Formula	Symmetry	Case	Method	Calculated band gap [eV]
Al4As3GaSb2	I-4m2	(100) surface, thickness t = 4.2 Å	HISS	2.29
MgS4SeZn4	Imm2	-	BEEF-vdW	2.06
zirconium cobalt silicide ZrCoSi	Pnma	-	HSE	0.00
lanthanum gallium telluride La2GaTe	R-3m	(11-20) surface, thickness t = 4.3 Å	HSE	0.00
intermetallic In5Sn6	C2/m	-	HISS	0.00
lanthanum silver oxide La3AgO6	P2/m	(110) surface, thickness t = 9.5 Å	HSE	2.51
intermetallic V4Mo	-	thin (0001)-oriented layer, around 9 Å thick, {111} surface in the parent cubic setting, substitutional Ti on the outermost V sites	GGA-PBEsol	0.00
tin hafnium selenide SnHfSe3	P21/m	-	N12-SX	0.38
indium telluride In2Te	-	thin (100)-oriented layer, ≈9 Å thick, In → Ag substitution at the outermost In sites	HSE	0.00
cerium ruthenium phosphide CeRu2P2	I4/mmm	(100) surface, thickness t = 4.0 Å	HSE	0.00
intermetallic IrPd3	I4/mmm	-	HSE	0.00
intermetallic La5Ag4	C2/m	-	HSE03	0.00